Calculated properties

the polar o-phase of Hf0.5Zr0.5O2 (Pca2₁) (stress-free, one quasi-random Hf16Zr16O64 cell, uniform polarization reversal with oxygen crossing the cation planes, through Pbcm) was studied in HSE06 on r2SCAN+rVV10 geometries, where its calculated VBM–CBM gap (at the transition state) equals 5.69 eV.
Within PBEsol, layered hexagonal AlN doped with 33.3 cat% In, held flat (stress-free, one quasi-random Al32In16N48 cell) (remark: the same calculation in HSE06 missed its lab check) is found to have a calculated VBM–CBM gap (counting any defect levels) of 1.48 eV.